Calculated properties

We ran PET-OMat-S (machine-learned potential) on the (100) face of Ta<sub>2</sub>AsP (Imm2, No. 44) (6.7 Å thick) and found that its surface energy γ is 2.29 J/m².
When La₈O₈TeSSe₂ (C2/m, no. 12) is calculated with SevenNet-0 (machine-learned potential), the volume is 21.2 A^3/atom.
We ran HSE06@PBE on a sheet of arsenic telluride (C2/m, No. 12) (thickness of 4 layers) and found that its E<sub>vac</sub> − E<sub>CBM</sub> is 4.18 eV.
When the (001) face of WMo<sub>2</sub>Si<sub>6</sub> (C222, No. 21) (19.7 Å thick) is calculated with PET-OMAD-S (machine-learned potential), the surface energy γ is 1.83 J/m².
When N<sub>O</sub> (next to 2 Zr) in PZT 50/50 (Pmm2, No. 25) (x_N = 16.7%) is calculated with PBEsol+U, the net spin magnetic moment per cell is 0.978 Bohr magnetons and the maximum local spin moment is 0.553 Bohr magnetons.
We ran HSE06@PBE on the (100) face of silica (I4<sub>1</sub>/amd, No. 141) (5.3 Å thick) and found that its ionization potential is 8.20 eV. In the lab, SiO2 (amorphous) shows an ionisation energy of 9.4 eV.
When Bi substituting for Se in Ga2TeSe (R3m) (under -1.2% of biaxial strain in the (0001) plane (on the ordered crystal's own axes), 1 in 7) is calculated with rev-vdW-DF2, the substitution energy is 1.60 eV.
When a sheet of Bi<sub>3</sub>SbTe<sub>6</sub> (Cm, No. 8) (1 ML) is calculated with hybrid DFT (HSE06), the ionization potential is 5.55 eV.